{"compound": "4H-SiC", "space_group": "P6_3mc", "system": "boron at the carbon position adjacent to a vacancy on the carbon sublattice (BC–VC), 4H polytype, charge 0, spin 1/2, on the quasi-cubic site of C and the quasi-cubic site of C, about C1 symmetry, nucleus: Si with 3 C at 1.86 to 1.92 Å, 3.01 Å from the atom with the most spin", "method": "r²SCAN on HSE06 geometries", "∫(ρ↑ − ρ↓) dV over the atom's Voronoi cell [electrons]": 0.098}
{"compound": "β-Si3N4", "system": "interstitial iron (Fe_i), charge 0, spin 1, about S6 symmetry, nucleus: Si with 4 N at 1.73 to 1.75 Å, 2.77 Å from the atom with the most spin, mean of 6 alike", "method": "DD-PBE0 on HSE06 geometries", "∫(ρ↑ − ρ↓) dV over the atom's Voronoi cell [electrons]": -0.017}
{"compound": "diamond cubic Si", "space_group": "Fd-3m", "system": "Pt on Si's site next to interstitial C, charge +1, spin 1/2, about Cs symmetry, nucleus: Si with 4 Si at 2.32 to 2.36 Å, 3.29 Å from the atom with the most spin, mean of 2 alike", "method": "DD-PBE0 on HSE06 geometries", "∫(ρ↑ − ρ↓) dV over the atom's Voronoi cell [electrons]": 0.044}
{"compound": "zinc-blende InP", "space_group": "F-43m", "system": "interstitial In, charge +2, spin 1/2, about Td symmetry, nucleus: P with 4 In at 2.52 to 2.57 Å, 4.96 Å from the atom with the most spin, mean of 12 alike", "method": "DD-PBE0 on HSE06 geometries", "∫(ρ↑ − ρ↓) dV over the atom's Voronoi cell [electrons]": 0.003}
{"compound": "m-HfO2", "system": "indium at the hafnium position adjacent to a vacancy on the oxygen sublattice (InHf–VO), charge -2, spin 1/2, on the O site with 3 Hf at a mean 2.08 Å, about C1 symmetry, nucleus: Hf with 7 O at 2.08 to 2.23 Å, 3.33 Å from the atom with the most spin", "method": "r²SCAN on HSE06 geometries", "∫(ρ↑ − ρ↓) dV over the atom's Voronoi cell [electrons]": 0.094}
{"compound": "quartz (SiO2)", "space_group": "P3_221", "system": "vacancy on the oxygen sublattice adjacent to a vacancy on the oxygen sublattice (VO–VO), charge +1, spin 1/2, about C1 symmetry, nucleus: Si with 3 O at 1.62 to 1.64 Å and 1 Si at 2.41 Å, 2.41 Å from the atom with the most spin", "method": "r²SCAN on HSE06 geometries", "remark": "this charge is never the stable one", "∫(ρ↑ − ρ↓) dV over the atom's Voronoi cell [electrons]": 0.116}
{"compound": "zinc-blende Si0.5Ge0.5", "system": "native silicon interstitial (Si_i), an ordered alloy, charge +1, spin 1/2, about C1 symmetry, nucleus: Ge with 5 Si at 2.39 to 2.76 Å and 2 Ge at 2.49 to 2.77 Å, part of the defect, 2.39 Å from the atom with the most spin", "method": "hybrid DFT (HSE06)", "remark": "this charge is never the stable one; sensitive to the k-mesh", "∫(ρ↑ − ρ↓) dV over the atom's Voronoi cell [electrons]": 0.065, "Np↑ − Np↓ in the atom's PAW sphere [electrons]": 0.044, "d-projected spin magnetization within the atom's PAW sphere [electrons]": 0.005}
{"compound": "InGaZnO4", "space_group": "P2/m", "system": "Sn on Ga's site next to a vacancy of Zn, Ga and Zn ordered in rows, charge 0, spin 1/2, about C1 symmetry, nucleus: O with 1 Zn at 2.01 Å and 3 In at 2.14 to 2.18 Å, 2.72 Å from the atom with the most spin", "method": "r²SCAN on HSE06 geometries", "remark": "this charge is never the stable one", "∫(ρ↑ − ρ↓) dV over the atom's Voronoi cell [electrons]": 0.070}
{"compound": "sinoite (Si2N2O)", "system": "iron at the silicon position (FeSi), charge -1, spin 5/2, about C1 symmetry, nucleus: Si with 1 O at 1.63 Å and 3 N at 1.67 to 1.74 Å, 2.99 Å from the atom with the most spin", "method": "PBEsol on HSE06 geometries", "∫(ρ↑ − ρ↓) dV over the atom's Voronoi cell [electrons]": 0.021}
{"compound": "monoclinic ZrO2", "system": "chlorine at the oxygen position adjacent to a vacancy on the oxygen sublattice (ClO–VO), charge -2, spin 1/2, on the O site with 4 Zr at a mean 2.21 Å and the O site with 3 Zr at a mean 2.09 Å, about C1 symmetry, nucleus: Zr with 6 O at 2.10 to 2.30 Å, with the most spin", "method": "DD-PBE0 on HSE06 geometries", "∫(ρ↑ − ρ↓) dV over the atom's Voronoi cell [electrons]": 0.227}